DFT results

crystal  space group  theory  result
Fr2USe4  I4/mmm  r2SCAN+rVV10  main component Vzz of the EFG tensor at Fr 1.12 ×10²¹ V/m²; Fr quadrupolar asymmetry parameter ηQ 0.00
CrPt4CuGa2  P4/mmm  r2SCAN  main component Vzz of the EFG tensor at Cr -1.96 ×10²¹ V/m²; Cr quadrupolar asymmetry parameter ηQ 0.18; magnitude of the Cr quadrupole coupling constant 7.11 MHz; position of the highest-frequency peak in the chromium NQR spectrum 3.57 MHz; main component Vzz of the EFG tensor at Cu -1.81 ×10²¹ V/m²; Cu quadrupolar asymmetry parameter ηQ 0.21
MgAg3Ga3  R-3  r2SCAN  main component Vzz of the EFG tensor at Mg 2.32 ×10²¹ V/m²; Mg quadrupolar asymmetry parameter ηQ 0.00; magnitude of the Mg quadrupole coupling constant 11.2 MHz; position of the highest-frequency peak in the magnesium NQR spectrum 3.35 MHz; main component Vzz of the EFG tensor at Ag 6.10 ×10²¹ V/m²; Ag quadrupolar asymmetry parameter ηQ 0.75
ZnNi7Fe16O32  P1  r2SCAN+U  main component Vzz of the EFG tensor at Zn -1.56 ×10²¹ V/m²; Zn quadrupolar asymmetry parameter ηQ 0.61; magnitude of the Zn quadrupole coupling constant 4.61 MHz; position of the highest-frequency peak in the zinc NQR spectrum 1.30 MHz